Formula	Symmetry	Functional	Remark	Formation enthalpy [eV atom⁻¹]
tantalum niobium phosphide Ta<sub>2</sub>NbP<sub>3</sub>	P-6	PW91	doubtful: it includes the strain energy of another functional's geometry	-0.43